DFT results

## a-InGaZnO₄ (low density, 5.24 g/cc), O atom (bonded to 1 In, 1 Ga and 2 Zn; 3.03 Å from the defect) at an O vacancy (charge 0; the missing O was bonded to 1 In, 1 Ga and 2 Zn; nearest metals Ga at 1.5 Å, In at 1.9 Å, Zn at 2.4 Å, Zn at 2.5 Å and Zn at 3.6 Å)
DFT-r2SCAN results
remark: not checked against measurements; a learned potential made the glass; with the core hole its sign may differ
initial-state ΔBE(O 1s) vs. the O mean in the defect-free film: 0.12 eV
initial-state O 1s core-level shift (CLS) from the same atom's binding energy in the pristine structure: 0.07 eV

## α-cristobalite SiO₂(101) (4.9 single silanols per nm²) with adsorbed NbCl₅, coverage 0.61 per nm², intact
RPBE-D3//r2SCAN+rVV10 results
remark: the same calculation in r2SCAN+rVV10 missed its lab check
adsorption energy (negative if bound): -0.75 eV